Computed values

## amorphous InGaZnO4 cooled from the melt at 270 K/ps, O atom (bonded to 2 In and 2 Ga at 1.85 to 2.48 Å), quenched, defect-free, sample ID 6
LAK on r2SCAN geometries results
remark: such values missed their lab check; a learned potential made the glass
¹⁷O C_Q: -1.80 MHz